First-principles data

Hf2TiSeS5 (P1)
functional: HSE06+D3(BJ)
computed VBM–CBM gap: 0.96 eV

Hf2PtAu (Cmmm)
functional: revTPSS
remark: doubtful: it includes the strain energy of another functional's geometry
E_f: -0.68 eV atom⁻¹

CoGaSn (F-43m)
functional: PBEsol
remark: without LO-TO splitting
highest-frequency Γ mode without LO–TO splitting: 210 cm^-1

SrLaAsS (R3m), +1.8% shear strain between [11-20] and [0001]
functional: HLE17
computed VBM–CBM gap: 1.18 eV

BaGaAlS4 (P4/nbm)
functional: PBEsol
lowest optical phonon frequency at Γ (imaginary shown as negative): 39.29 cm^-1
mean electronic dielectric constant ε∞: 4.941
average κL at 300 K: 3.818 W/(m K)
basal-plane (⊥ c) lattice thermal conductivity at T = 300 K: 2.284 W/(m K)
phonon thermal conductivity along the c-axis at 300 K: 6.885 W/(m K)
lattice thermal conductivity (κxx + κyy + κzz)/3 at 300 K with one isotope per element: 3.844 W/(m K)

TiMoGeC3 (P3m1), biaxially strained by +1.6% in the (0001) plane
functional: HSE06
average volume per atom: 12.7 A^3/atom

ScAu4Zn (P-1)
functional: r2SCAN
lattice parameter a: 3.582 Å
unit cell dimension b: 5.008 Å
c: 6.591 Å
ρ: 14.24 g/cm3
⟨dNN⟩: 2.767 Å
mean interatomic distance between scandium and its 10 nearest neighbouring atoms: 2.883 Å

inverse Heusler Mn2CoSi (F-43m)
functional: HSE06
remark: doubtful
average volume per atom: 12.8 A^3/atom

BaZn2AgGa (I4mm)
functional: HSE06
computed VBM–CBM gap: 0.00 eV

Pb3CdSSe3 (R3m)
functional: HSE06
computed min. direct gap: 1.000 eV

Cs2HfCl4Br2 (I4/mmm)
functional: r2SCAN
static dielectric constant: 6.1

As2GeO5 (Cmc2_1)
functional: r2SCAN
remark: without LO-TO splitting
highest-frequency Γ mode without LO–TO splitting: 937 cm^-1